Calculated properties

Hg3 Li1 Pd2 Y6 [I4mm] by LDA -> calculated band gap 0.00 eV
Ge2 La1 Ni1 Sn1 [I4mm] by GGA-PBEsol -> volume 20.0 Å³/atom
Ga1 Pt1 Sc1 Ti1 [P4mm] by MACE-MPA-0 (machine-learned potential) (remark: without LO-TO splitting) -> top optical phonon 231 cm-1
Rb2MgGeTe4 [I-42m], +1.6% biaxial strain in the (100) plane by HSE -> calculated band gap 1.62 eV
GePb2Si2C4Sn [P1], +0.5% uniaxial strain along [001] by GGA-PBEsol (remark: without LO-TO splitting) -> top optical phonon 728 cm-1
Ag5Y [P4/mmm] by r²SCAN+SOC -> energy of formation -0.10 eV/atom
ordered Sn0.5Si0.5O2 [Pmn2_1] by GGA-PBEsol -> volume 9.9 Å³/atom
PbZnSeTe [Cc] by GGA-PBEsol -> calculated band gap 0.80 eV
As2 Cs1 Mg4 P1 [P4/mmm] by HSE -> energy of formation -0.77 eV/atom
LuAuGe [P63mc] by LDA -> density of states within about 0.2 eV of the Fermi level 0.212 states/eV per atom
ordered In0.25Ga0.5Al0.25As [Amm2], -1% [100] uniaxial strain by r²SCAN -> energy relative to the unstrained cell 0.818 meV/atom, uniaxial stress, positive in tension -1.091 GPa
Hf1 In3 Pt3 Zr2 [Amm2] by PET-OMAD-S (machine-learned potential) -> bulk modulus 148 GPa